Compound; Space group; System; Method; Remark; Result
Y2SbTe; No. 227; -; MACE-MPA-0 (machine-learned potential); -; volume 29.8 Å³ per atom
HfPtS4; No. 1; under 3 GPa pressure; PET-MAD-S 1.6+D3(BJ) (machine-learned potential); doubtful; volume 19.3 Å³ per atom
CaCu3Si2; No. 12; -; DFT (r2SCAN); -; "density 5.052 g/cm³; mean distance to the nearest neighbour 2.465 Å; lattice constant a 14.89 Å; lattice constant b 3.899 Å; lattice constant c 7.120 Å; β of the conventional cell 114.2 °"
GeSn10C3; No. 160; -; r2SCAN+rVV10; -; density of states within about 0.4 eV of the Fermi level 0.340 states/eV per atom